Computed values

1. Cs2PdBi2 (Cmce): optB86b-vdW net spin moment 0.0 μ_B/atom
2. AgNi2AlO6 (C2/m), (001) surface, no spin: DFT (r2SCAN) γ_surf 0.6 J/m2
3. trigonal TcTa15LaBa7O48 (P3, #143): PBE0 (remark: the magnetic order is undecided) maximum local magnetic moment 1.78 Bohr magnetons, μ0M 0.03 T
4. BaCu2Te2 (Pnma): DFT (r2SCAN) formation energy from the elements -0.9 eV per atom
5. rhombohedral Al5Ga2Pd6 (R-3m, #166): DFT (r2SCAN) formation energy from the elements -0.8 eV per atom
6. La4Ni3Ir (Imm2): DFT (r2SCAN) atomic volume 23 Å³/atom
7. HgOS (Ama2), (011) surface: r²SCAN+rVV10 ionization potential (semilocal DFT) 6.88 eV, electron affinity χ from a semilocal functional 4.59 eV
8. CsK2SnBS5 (P-1): r²SCAN+rVV10 rigidity modulus 8 GPa, Young's modulus E 20 GPa
9. orthorhombic CdYCsSe3 (Cmcm, #63): the Wannier-Mott model (on r²SCAN's masses and permittivity) (remark: by the Wannier-Mott model) computed excitonic binding energy entering the optical bandgap 0.11 eV
10. monoclinic Al3K9H4F14 (P21/c, #14): DFT (r2SCAN) rigidity modulus 15 GPa, Young's modulus E 39 GPa
11. orthorhombic NbAsO4 (Pnma, #62): r²SCAN+D4 density 4.69 g/cc, ΔE vs. competing phases 16 meV atom⁻¹
12. monoclinic Hf3Lu8Se18 (C2/m, #12): r²SCAN+D4 formation energy from the elements -1.9 eV per atom
13. Bi4PdO5(SO4)2 (P-4): DFT (r2SCAN) B0 22 GPa
14. orthorhombic ordered Ni2Ge0.5Si0.5 (210) surface (Pnma, #62), spin-unpolarized: DFT (r2SCAN) workfunction 4.9 eV
15. BaAl3Si (P4/mmm): DFT (r2SCAN) density 3.54 g/cc, ΔE vs. competing phases 55 meV atom⁻¹, E_coh 3.77 eV per atom, DOS at the Fermi level 0.29 per eV per atom
16. monoclinic TlBaCaY(C2O4)4·8H2O (C2, #5): r²SCAN+rVV10 density 2.76 g/cc, ΔE vs. competing phases 44 meV atom⁻¹, E_coh 4.93 eV per atom
17. tetragonal CuLaSb2 (P4/nmm, #129), elements: metals: DFT (r2SCAN) lowest antisite pair formation energy 3.50 eV
18. tetragonal BeZnGe2N4 (100) surface (I-4, #82): DFT (r2SCAN) γ_surf 2.5 J/m2
19. tetragonal CaSiAs2 (110) surface (I-42d, #122): DFT (r2SCAN) E_vac − E_VBM 4.3 eV
20. orthorhombic CuSc2Si (Amm2, #38), compare: mixture: DFT (LDA) computed Kohn–Sham gap in the local-density approximation (LDA) 0.00 eV
21. monoclinic PdHf3Sb7 (P21/m, #11): DFT (r2SCAN) computed VBM–CBM gap 0.0 eV
22. alpha-SnO (P4/nmm, #129): r²SCAN+rVV10 rigidity modulus 30 GPa, Young's modulus E 74 GPa
23. orthorhombic SnPdNa (101) surface (Pnma, #62): RPBE RPBE adsorption energy of O 0.45 eV, CO adsorption energy (RPBE) -0.77 eV, RPBE adsorption energy of O relative to that of CO 1.22 eV
24. rhombohedral Pd2Ni3 (R-3m, #166): DFT (r2SCAN) lowest antisite pair formation energy -0.35 eV
25. Zr5Sn3C (P63/mcm): DFT (r2SCAN) density 7.51 g/cc, ΔE vs. competing phases -20 meV atom⁻¹, E_coh 5.84 eV per atom, DOS at the Fermi level 0.64 per eV per atom
26. wolframite-type WNiO4 (11-1) surface: r²SCAN+U γ_surf 0.9 J/m2
27. monoclinic CaSr2Li4Si2N6 (C2/m, #12): hybrid DFT (HSE06) computed smallest direct gap 3.66 eV, computed band gap in the presence of spin-orbit coupling 3.44 eV
28. monoclinic Cu3PSe3S (Cm, #8): an optimally tuned hybrid (PBE-based, with a spin-orbit correction) min. direct gap minus Eg (optimally tuned hybrid DFT) 0.11 eV
29. KLiMgTe2 (I-4m2), (001) surface, against: InP: HSE06, as a correction to r²SCAN+rVV10 HSE06 ionisation potential (IP) 3.74 eV, electron affinity (EA) from the HSE06 hybrid functional 0.74 eV
30. trigonal Hf2NaN3 (0001) surface (P-3m1, #164): DFT (PBEsol) (remark: may be polar) γ_surf 1.9 J/m2
31. Au4GeAs7 (P1): DFT (r2SCAN) atomic volume 22 Å³/atom
32. GaCsSe2-mC16: r²SCAN+rVV10 rigidity modulus 8 GPa, Young's modulus E 20 GPa